DFT (PBEsol) gives CaRhSi3 (space group I4mm) a product of resistivity and electron mean free path in the ab plane of 16.25 10⁻¹⁶ Ω m², a ρ0 × λ (∥ c) of 13.38 10⁻¹⁶ Ω m², a VRH Poisson's ratio of 0.334, a polycrystalline longitudinal sound velocity of 6.129 km/s, a transverse sound velocity vt of the polycrystalline aggregate of 3.059 km/s and an elastic-constant Debye temperature TD of 398.3 K.

DFT-LDA gives AgCu2Al4 (space group Cmmm) an atomic volume of 15 A^3/atom.

MACE-MPA-0 (machine-learned potential) predicts that YSc4 (space group I4/mmm) has a lowest ω_opt(Γ) (< 0 if imaginary) of 85.32 cm-1.

DFT (PBEsol) predicts that MgZnSe2 (space group R3m) has a computed bandgap energy of 1.6 eV.

revM11 predicts that Cs2MgC2O6 (space group R-3m) has a computed smallest direct gap of 9.317 eV.

r2SCAN-L gives NiAgIn4 (space group P4/mmm) a density of states within about 0.2 eV of the Fermi energy of 0.380 states/eV per atom.

DFT (PBEsol) predicts that Sc2TiO (space group P6_3/mmc) (remark: without LO-TO splitting) has a highest-frequency Γ mode without LO–TO splitting of 400 cm-1.

TASK gives LiIrO2 (space group P-3m1) (remark: doubtful) a hole effective mass (harmonic mean over directions) of 1.872 m_e.

SevenNet-l3i5 (machine-learned potential) gives La2PtCuP2 (space group P-6m2) a bulk modulus B of 97 GPa.

optPBE-vdW predicts that Sc2Co3Ga (space group R-3m) (under an applied pressure of 2.5 GPa) has a density of states within about 0.2 eV of the Fermi energy of 1.179 states/eV per atom.

DFT (PBEsol) gives Pb3ZnSn2Te6 (space group Amm2) (remark: without LO-TO splitting) a highest-frequency Γ mode without LO–TO splitting of 144 cm-1.

SCAN+rVV10 predicts that CaSn2Se3 (space group P-3m1) has an atomic volume of 27 A^3/atom.